Computed values

2×1-reconstructed (100) face of silicon with one hydrogen atom chemisorbed on every dimer atom, band of the antisymmetric deformation of CH3 bonded to N (mixed with the antisymmetric deformation of CH3 bonded to C; 6 modes per cell) at the reacting site after the step Si-H* + Hf(NEtMe)4 → Si-Hf(NEtMe)3* + HNEtMe, simulation cell of 1.2 nm² by rev-vdW-DF2 (remark: not checked against measurements; the product may have lower forms) => absolute IR intensity A per cell (E-field perpendicular to the surface) 19 km/mol
α-cristobalite SiO2(101) surface with 4.9 single silanol groups per nm², band of the skeletal bend at Mo bonded to three N and O (mixed with the skeletal bend at C bonded to three C and N; Mo-N stretch of N bonded to C and Mo; the higher in wavenumber of 2 such; one mode per cell) at the reacting site after the step O-H* + Mo(NtBu)2(NMe2)2 → O-Mo(NtBu)2(NMe2)* + HNMe2, simulation cell of 1.6 nm² by r²SCAN+rVV10 (remark: not checked against measurements; the product may have lower forms) => absolute IR intensity A per cell (E-field perpendicular to the surface) 4.6 km/mol
β-Si3N4(0001) surface terminated with 6.0 NH2 and 6.0 NH per nm², band of the symmetric N-H stretch of NH2 bonded to Mo (one mode per cell) at the reacting site after the step N-MoF5* + NH3 → N-MoF4(NH2)* + HF (earlier: MoF6 binds at N-H and loses F as HF; one surface proton had also moved), simulation cell of 1.5 nm² by PBEsol (remark: not checked against measurements; the product may have lower forms) => absolute IR intensity A per cell (E-field perpendicular to the surface) 18 km/mol
hydroxylated monoclinic HfO2(001), with 7.6 bridging OH per nm², band of the bend of OH bonded to three Hf (mixed with the bend of OH bonded to two Hf; the higher in wavenumber of 2 such; one mode per cell) at the reacting site after the step O-H* + HfCl4 → O-HfCl3* + HCl, 1.1 nm² cell by PBEsol (remark: not checked against measurements; the product may have lower forms) => absolute IR intensity A per cell (E-field perpendicular to the surface) 52 km/mol
AlN(10-10) passivated with one NH2 group on every outermost Al and one H atom on every outermost N, band of the wag of NH2 bonded to Al (mixed with the torsion of NH2 bonded to Al; 5 modes per cell) at the reacting site before the step N-H* + HfCl4 → N-HfCl3* + HCl, simulation cell of 0.9 nm² by PBEsol (remark: not checked against measurements; less sure, as it couples to atoms that were held; rough, from few k-points) => I_IR per cell (in-plane, x + y) 190 km/mol
2×1-reconstructed (100) face of germanium with one hydrogen atom chemisorbed on every dimer atom, band of the C-H stretch of CH2 bonded to C and N (the higher in wavenumber of 2 such; one mode per cell) at the reacting site after the step Ge-H* + Hf(NEtMe)4 → Ge-Hf(NEtMe)3* + HNEtMe, simulation cell of 1.3 nm² by rev-vdW-DF2 (remark: not checked against measurements; the product may have lower forms) => absolute IR intensity A per cell (E-field perpendicular to the surface) 0.1 km/mol